Computed values

According to r2SCAN, Ti$_2$AlSi$_2$ [No. 127] has an electrons per atom (filled shells, Ti 3d) of 3.1, a band centre from the Fermi level (filled shells, Ti 3d) of -2.01 eV, an electrons per atom (filled shells, Al 3p) of 2.3, a band centre from the Fermi level (filled shells, Al 3p) of -4.45 eV, an electrons per atom (filled shells, Si 3p) of 3.0 and a band centre from the Fermi level (filled shells, Si 3p) of -4.03 eV.